DFT results

Calculations on Cr4OF11 (C2, No. 5) (T = 300 K) with r2SCAN+U yield a 50% quantile of the κL-weighted phonon frequency distribution for a 100 nm grain size of 100 1/cm and a 90% quantile of the κL-weighted phonon frequency distribution for a 100 nm grain size of 229 1/cm. With r²SCAN, we obtain for Cu2O3 (Fdd2, No. 43) (T = 600 K) a 50% quantile of the κL-weighted phonon frequency distribution for a 100 nm grain size of 102 1/cm and a 90% quantile of the κL-weighted phonon frequency distribution for a 100 nm grain size of 215 1/cm. Calculations on Y2CSe (R3m, No. 160) (T = 600 K) with r²SCAN yield a 50% quantile of the κL-weighted phonon frequency distribution for a 100 nm grain size of 106 1/cm and a 90% quantile of the κL-weighted phonon frequency distribution for a 100 nm grain size of 187 1/cm. With r2SCAN+rVV10, we obtain for SrSe2 (I4/mcm, No. 140) (T = 600 K) a 50% quantile of the κL-weighted phonon frequency distribution for a 100 nm grain size of 65 1/cm and a 90% quantile of the κL-weighted phonon frequency distribution for a 100 nm grain size of 120 1/cm. Calculations on BaIn2O4 (P21/m, No. 11) (T = 600 K) with r²SCAN yield a 50% quantile of the κL-weighted phonon frequency distribution for a 100 nm grain size of 72 1/cm and a 90% quantile of the κL-weighted phonon frequency distribution for a 100 nm grain size of 214 1/cm. With r²SCAN, we obtain for KY2CuS4 (Cmcm, No. 63) (T = 300 K) a 50% quantile of the κL-weighted phonon frequency distribution for a 100 nm grain size of 62 1/cm and a 90% quantile of the κL-weighted phonon frequency distribution for a 100 nm grain size of 145 1/cm. Calculations on Ge3Te2Se (P3m1, No. 156) (T = 300 K) with r2SCAN+rVV10 yield a 50% quantile of the κL-weighted phonon frequency distribution for a 100 nm grain size of 56 1/cm and a 90% quantile of the κL-weighted phonon frequency distribution for a 100 nm grain size of 130 1/cm. With r²SCAN, we obtain for Ga4Al2O9 (P-3c1, No. 165) (T = 600 K) a 50% quantile of the κL-weighted phonon frequency distribution for a 100 nm grain size of 98 1/cm and a 90% quantile of the κL-weighted phonon frequency distribution for a 100 nm grain size of 250 1/cm. Calculations on LaBiO2Se (P21/m, No. 11) (T = 300 K) with r²SCAN yield a 50% quantile of the κL-weighted phonon frequency distribution for a 100 nm grain size of 55 1/cm and a 90% quantile of the κL-weighted phonon frequency distribution for a 100 nm grain size of 316 1/cm. Calculations on Ba2Ca2SbAsO (I4mm) (at 300 K) with r2SCAN+rVV10 yield a 50% quantile of the κL-weighted phonon frequency distribution for a 100 nm grain size of 65 1/cm and a 90% quantile of the κL-weighted phonon frequency distribution for a 100 nm grain size of 217 1/cm. With r²SCAN, we obtain for BaHo2PdO5 (P4/mbm, No. 127) (T = 300 K) a 50% quantile of the κL-weighted phonon frequency distribution for a 100 nm grain size of 81 1/cm and a 90% quantile of the κL-weighted phonon frequency distribution for a 100 nm grain size of 343 1/cm. Calculations on AuIn5Te8 (C2) (at 600 K) with r2SCAN+rVV10 yield a 50% quantile of the κL-weighted phonon frequency distribution for a 100 nm grain size of 22 1/cm and a 90% quantile of the κL-weighted phonon frequency distribution for a 100 nm grain size of 59 1/cm. Calculations on InVO(PO4) (P-1) (at 300 K) with r2SCAN+U yield a 50% quantile of the κL-weighted phonon frequency distribution for a 100 nm grain size of 74 1/cm and a 90% quantile of the κL-weighted phonon frequency distribution for a 100 nm grain size of 278 1/cm. With r2SCAN+rVV10, we obtain for BaYTe2F (P4/mmm) (at 300 K) a 50% quantile of the κL-weighted phonon frequency distribution for a 100 nm grain size of 103 1/cm and a 90% quantile of the κL-weighted phonon frequency distribution for a 100 nm grain size of 182 1/cm. Calculations on CsSbO2 (C2/c, No. 15) (T = 300 K) with r²SCAN yield a 50% quantile of the κL-weighted phonon frequency distribution for a 100 nm grain size of 51 1/cm and a 90% quantile of the κL-weighted phonon frequency distribution for a 100 nm grain size of 344 1/cm. Calculations on CrPS4 (P-1) (at 600 K) with r2SCAN+rVV10 yield a 50% quantile of the κL-weighted phonon frequency distribution for a 100 nm grain size of 63 1/cm and a 90% quantile of the κL-weighted phonon frequency distribution for a 100 nm grain size of 204 1/cm. Calculations on MgMnGa2O6 (R3) (at 600 K) with r2SCAN+U yield a 50% quantile of the κL-weighted phonon frequency distribution for a 100 nm grain size of 101 1/cm and a 90% quantile of the κL-weighted phonon frequency distribution for a 100 nm grain size of 261 1/cm. Calculations on Rb2ZnGeSe4 (I-42m, No. 121) (T = 600 K) with r2SCAN+rVV10 yield a 50% quantile of the κL-weighted phonon frequency distribution for a 100 nm grain size of 45 1/cm and a 90% quantile of the κL-weighted phonon frequency distribution for a 100 nm grain size of 122 1/cm. With r²SCAN, we obtain for CaHf(BO3)2 (R-3, No. 148) (T = 300 K) a 50% quantile of the κL-weighted phonon frequency distribution for a 100 nm grain size of 82 1/cm and a 90% quantile of the κL-weighted phonon frequency distribution for a 100 nm grain size of 228 1/cm. Calculations on Ca3Se2S (Immm, No. 71) (T = 300 K) with r2SCAN+rVV10 yield a 50% quantile of the κL-weighted phonon frequency distribution for a 100 nm grain size of 98 1/cm and a 90% quantile of the κL-weighted phonon frequency distribution for a 100 nm grain size of 167 1/cm. Calculations on Au2InSbSe4 (P1, No. 1) (T = 300 K) with r2SCAN+rVV10 yield a 50% quantile of the κL-weighted phonon frequency distribution for a 100 nm grain size of 19 1/cm and a 90% quantile of the κL-weighted phonon frequency distribution for a 100 nm grain size of 68 1/cm. Calculations on Sr2CoO2Cl2 (I4/mmm, No. 139) (T = 300 K) with r2SCAN+U yield a 50% quantile of the κL-weighted phonon frequency distribution for a 100 nm grain size of 82 1/cm and a 90% quantile of the κL-weighted phonon frequency distribution for a 100 nm grain size of 277 1/cm. With r2SCAN+rVV10, we obtain for ordered AgIn0.5Ga0.5Se2 (I-4, No. 82) (T = 300 K) a 50% quantile of the κL-weighted phonon frequency distribution for a 100 nm grain size of 35 1/cm and a 90% quantile of the κL-weighted phonon frequency distribution for a 100 nm grain size of 90 1/cm. With r²SCAN, we obtain for SrCa2S3 (P-3m1) (at 600 K) a 50% quantile of the κL-weighted phonon frequency distribution for a 100 nm grain size of 105 1/cm and a 90% quantile of the κL-weighted phonon frequency distribution for a 100 nm grain size of 200 1/cm. Calculations on PrZnSbO (P4/nmm, No. 129) (T = 600 K) with r²SCAN yield a 50% quantile of the κL-weighted phonon frequency distribution for a 100 nm grain size of 65 1/cm and a 90% quantile of the κL-weighted phonon frequency distribution for a 100 nm grain size of 372 1/cm. Calculations on NaCrGe2O6 pyroxene (T = 300 K) with r2SCAN+U yield a 50% quantile of the κL-weighted phonon frequency distribution for a 100 nm grain size of 85 1/cm and a 90% quantile of the κL-weighted phonon frequency distribution for a 100 nm grain size of 261 1/cm. Calculations on NiGa2S4 (C2, No. 5) (T = 300 K) with r²SCAN yield a 50% quantile of the κL-weighted phonon frequency distribution for a 100 nm grain size of 68 1/cm and a 90% quantile of the κL-weighted phonon frequency distribution for a 100 nm grain size of 133 1/cm. With r²SCAN, we obtain for La2PdO4 (P4/ncc, No. 130) (T = 300 K) a 50% quantile of the κL-weighted phonon frequency distribution for a 100 nm grain size of 61 1/cm and a 90% quantile of the κL-weighted phonon frequency distribution for a 100 nm grain size of 178 1/cm. Calculations on NbO2 (C2, No. 5) (T = 300 K) with r²SCAN yield a 50% quantile of the κL-weighted phonon frequency distribution for a 100 nm grain size of 88 1/cm and a 90% quantile of the κL-weighted phonon frequency distribution for a 100 nm grain size of 243 1/cm. Calculations on Er2Ru2O7 (Fd-3m, No. 227) (T = 600 K) with r²SCAN yield a 50% quantile of the κL-weighted phonon frequency distribution for a 100 nm grain size of 59 1/cm and a 90% quantile of the κL-weighted phonon frequency distribution for a 100 nm grain size of 407 1/cm. With r2SCAN+rVV10, we obtain for 3R-ZrCl2 (R3m, No. 160) (T = 300 K) a 50% quantile of the κL-weighted phonon frequency distribution for a 100 nm grain size of 104 1/cm and a 90% quantile of the κL-weighted phonon frequency distribution for a 100 nm grain size of 156 1/cm. Calculations on K2PdCl4 (P4/mmm, No. 123) (T = 300 K) with r2SCAN+rVV10 yield a 50% quantile of the κL-weighted phonon frequency distribution for a 100 nm grain size of 41 1/cm and a 90% quantile of the κL-weighted phonon frequency distribution for a 100 nm grain size of 122 1/cm.